Calculated properties

With r2SCAN+U, we obtain for Mg2InMoO6 in P1 a hole effective mass m_h* at 12° from the b* axis of 5.0 m0, a hole effective mass at 26° from [111̄] of 16 m0 and a hole eff. mass (7° from c) of 20 m0. Calculations on CaAgSeI in R3̄m with r2SCAN+rVV10 yield an effective hole mass parallel to the ab plane of 1.7 m0 and a c-axis hole mass m_h,c of 0.70 m0. With r2SCAN+rVV10, we obtain for Rb2NaNpS4 in P2/m a b-axis hole mass m_h,b of 1.2 m0. With r²SCAN, we obtain for Cu6GeMoS8 in P63mc an effective hole mass parallel to the ab plane of 1.7 m0 and a c-axis hole mass m_h,c of 1.3 m0.